Computed values

With DFT-HSE06, we obtain for a pair made of a Ca atom occupying a Hf lattice site and a S atom occupying an O lattice site in baddeleyite-type hafnium(IV) oxide (charge -1, spin 1/2, on the O site with 3 Hf at a mean 2.08 Å, about C1 symmetry, nucleus: Hf with 6 O at 2.03 to 2.20 Å and 1 S at 2.47 Å, 2.47 Å from the atom with the most spin) (remark: this charge is never the stable one; the isotropic part lacks core polarization) a ¹⁷⁷Hf HFC principal value Aii (lowest in magnitude) of -12.5 MHz, an intermediate-magnitude principal value of the ¹⁷⁷Hf hyperfine tensor of -13.3 MHz and a principal component of A(¹⁷⁷Hf) with the largest absolute value of -15.1 MHz.
With DFT-HSE06, we obtain for a pair made of a Hf atom occupying an In lattice site and a F interstitial defect in cubic diindium trioxide (charge +1, spin 1/2, on the In site with 6 O at a mean 2.19 Å, about C1 symmetry, nucleus: Hf with 1 F at 2.07 Å and 6 O at 2.07 to 2.17 Å, part of the defect, 2.12 Å from the atom with the most spin) (remark: a lower, rearranged state exists; the isotropic part lacks core polarization) a ¹⁷⁷Hf HFC principal value Aii (lowest in magnitude) of -14.5 MHz, an intermediate-magnitude principal value of the ¹⁷⁷Hf hyperfine tensor of -15.9 MHz and a principal component of A(¹⁷⁷Hf) with the largest absolute value of -16.0 MHz.
Calculations on Hf on Al's site in theta-Al2O3 (C2/m) (charge 0, spin 1/2, on the Al site with 6 O at a mean 1.93 Å, about Cs symmetry, nucleus: Hf with 6 O at 2.04 to 2.25 Å, part of the defect and with the most spin) with DFT-HSE06 (remark: hardly checked against measurements for such a metal; the orbital term is left out, and may be large; the isotropic part lacks core polarization) yield a ¹⁷⁷Hf HFC principal value Aii (lowest in magnitude) of 205 MHz, an intermediate-magnitude principal value of the ¹⁷⁷Hf hyperfine tensor of 231 MHz and a principal component of A(¹⁷⁷Hf) with the largest absolute value of 246 MHz.
Calculations on a pair made of a Hf atom occupying a Ga lattice site and a Zn atom occupying a Ga lattice site in beta-gallium sesquioxide (charge +1, spin 1/2, on the Ga site with 4 O at a mean 1.84 Å and the Ga site with 6 O at a mean 2.00 Å, about C1 symmetry, nucleus: Hf with 6 O at 1.97 to 2.18 Å, part of the defect, 4.7 Å from the atom with the most spin) with DFT-HSE06 (remark: the isotropic part lacks core polarization) yield a ¹⁷⁷Hf HFC principal value Aii (lowest in magnitude) of -0.05 MHz, an intermediate-magnitude principal value of the ¹⁷⁷Hf hyperfine tensor of -0.06 MHz and a principal component of A(¹⁷⁷Hf) with the largest absolute value of 0.17 MHz.